Within DFT (r2SCAN), Co2Pd16Ge9 [Amm2] is found to have a density of 10.21 g/cm³, an energy above competing phases of 43 meV/atom, a cohesive energy of 4.50 eV/atom and a states at Fermi level of 0.18 per eV per atom.
YScMnNiIr [Pbcm] was studied in DFT (r2SCAN), where its volume equals 18.4 Å³ per atom.
La3MnBi5 [P63/mcm] was studied in DFT (r2SCAN), where its formation energy equals -0.83 eV per atom.
Cs3Au3Bi2 [C2/c] was studied in DFT (r2SCAN), where its formation energy equals -0.44 eV per atom.
Ti2TaFe4Ru2Ge3 [I4/mmm] was studied in DFT (r2SCAN), where its formation energy equals -0.36 eV per atom.
Within DFT-PBEsol, La3CoC3 [P4/mmm] is found to have a density of 6.51 g/cm³, an energy above competing phases of 360 meV/atom and a states at Fermi level of 0.81 per eV per atom.
KNbF6 (potassium hexafluoroniobate(V)) [Fm-3m] was studied in DFT (r2SCAN), where its shear modulus equals 5 GPa and its Young's modulus equals 15 GPa.
La2WO5 [C2/m] was studied in DFT (r2SCAN), where its density equals 7.35 g/cm³, its energy above competing phases equals 33 meV/atom and its cohesive energy equals 6.95 eV/atom.
Within r2SCAN+U, CaCuF4 [I4/mcm] is found to have a net magnetic moment of 0.00 μB per atom.
Ti3Nb2Mn6Zn [P-1] was studied in DFT (r2SCAN), where its formation energy equals -0.07 eV per atom.
HfNbCu2 [P-1] was studied in DFT (r2SCAN), where its net magnetic moment equals 0.00 μB per atom.
Within rev-vdW-DF2, PtSnS3 [R3m] is found to have a net magnetic moment of 0.00 μB per atom.
Hf3O5 [P-1] was studied in DFT (r2SCAN), where its formation energy equals -3.50 eV per atom.
Within DFT (r2SCAN), Ag2SeO3 [P21/c] is found to have an electronic permittivity by r2SCAN of 4.70.
TiO2 [P-31m] was studied in r2SCAN+U+rVV10, where its net magnetic moment equals 0.00 μB per atom.
Within PET-OMat, harmonic, on a structure that the potential relaxed and DFT didn't, ZrVGe2 [P4/nmm] is found to have a lowest optical phonon at Γ (negative if imaginary) by a learned potential of 99 cm⁻¹, a highest phonon at Γ without the LO shift by a learned potential of 295 cm⁻¹, a lowest phonon among the waves that double the cell (negative if imaginary) by a learned potential of 61 cm⁻¹, a most imaginary phonon (negative, or 0 if there is none) by a learned potential of 0 cm⁻¹, a top of the phonon spectrum by a learned potential of 296 cm⁻¹ and a mean phonon frequency by a learned potential of 184 cm⁻¹.